{"compound": "Eu5O4(SeO3)2I3", "space_group": "C2/m", "method": "DFT-r2SCAN", "volume [Å³/atom]": 19.3}
{"compound": "Sr4Sb6O19", "space_group": "No. 197", "method": "DFT-r2SCAN", "volume [Å³/atom]": 14.2}